Calculated properties

| Formula | Symmetry | Case | Method | Remark | Result |
|---|---|---|---|---|---|
| RhSi | Pnma, #62 | Ge replacing Rh | DFT (PBEsol) | not checked against measurements | E_f − E_f,min for Ge sites, Rh-rich limit bounded by zero native defect formation energy 5.82 eV; E_f − E_f,min for Ge sites, Si-rich limit bounded by zero native defect formation energy 0.00 eV; formation energy relative to the most stable Ge site, at the midpoint of the chemical potential range 2.80 eV |
| RuSi | Pm-3m, #221 | Ge replacing Ru | RPBE | not checked against measurements | E_f − E_f,min for Ge sites, Ru-rich limit bounded by zero native defect formation energy 3.49 eV; E_f − E_f,min for Ge sites, Si-rich limit bounded by zero native defect formation energy 1.01 eV; formation energy relative to the most stable Ge site, at the midpoint of the chemical potential range 2.25 eV |
| TiSi2 | Cmcm, #63 | Ge replacing Ti | DFT (PBEsol) | not checked against measurements | E_f − E_f,min for Ge sites, Ti-rich limit bounded by zero native defect formation energy 4.88 eV; E_f − E_f,min for Ge sites, Si-rich limit bounded by zero native defect formation energy 1.09 eV; formation energy relative to the most stable Ge site, at the midpoint of the chemical potential range 2.98 eV |